Simulation summary

Task: estimate the transition-state theory on optB88-vdW//r2SCAN+rVV10 result for tricarbonyl(trimethylenemethane)ruthenium adsorbed on a full inhibitor layer of aniline (bound by aniline + OH* → C6H6N* + H2O; 2.3 per nm²), less one molecule per cell, on hydroxylated monoclinic ZrO2(-111) with 4.5 bridging OH nm⁻² (in-plane cell area 1.33 nm²) (remark: not checked against measurements; with estimated vibrations).
Answer: molecular desorption activation energy from the local Arrhenius slope at 250 °C 1.07 eV, 150 °C rate constant for desorption as the intact molecule, as log10(k/s⁻¹) 4.2, 250 °C rate constant for desorption as the intact molecule, as log10(k/s⁻¹) 6.6 and 350 °C rate constant for desorption as the intact molecule, as log10(k/s⁻¹) 8.3

Q: What does transition-state theory on rev-vdW-DF2//r2SCAN+rVV10 give for tricarbonyl(1,3-cyclohexadiene)ruthenium adsorbed on TiN(111), with a full layer of O in the places of the next N, and H on one O in three (0.93 nm² cell) (remark: not checked against measurements)?
A: The molecular desorption activation energy from the local Arrhenius slope at 250 °C is 0.62 eV, the 150 °C rate constant for desorption as the intact molecule, as log10(k/s⁻¹) is 10.7, the 250 °C rate constant for desorption as the intact molecule, as log10(k/s⁻¹) is 12.1 and the 350 °C rate constant for desorption as the intact molecule, as log10(k/s⁻¹) is 13.1.